Calculated properties

1. ZnS (zinc sulfide) (F-43m, cubic), Ag_i at the core of the undissociated screw dislocation, Burgers vector 1/2⟨110⟩, line along ⟨110⟩, core structure: shuffle set, in the middle of a six-membered ring, one defect per 15.2 Å of line: r2SCAN (remark: not checked against measurements) Fermi level above the bulk VBM at which the defect at the core changes between charge states +1 and 0 2.04 eV, Fermi level above the bulk VBM at which the defect at the core changes between charge states 0 and -1 2.17 eV, ε(+1/-1) − E_VBM in the bulk 2.66 eV
2. Si (Fd-3m), interstitial H at the Frank partial of vacancy type, Burgers vector 1/3⟨111⟩, line along ⟨110⟩, fault plane (111), core structure: 5/7 ring, with every atom fourfold, one defect per 15.4 Å of line: r2SCAN (remark: not checked against measurements) Fermi level above the bulk VBM at which the defect at the core changes between charge states +1 and 0 0.30 eV, Fermi level above the bulk VBM at which the defect at the core changes between charge states 0 and -1 0.46 eV, ε(+1/-1) − E_VBM in the bulk 0.56 eV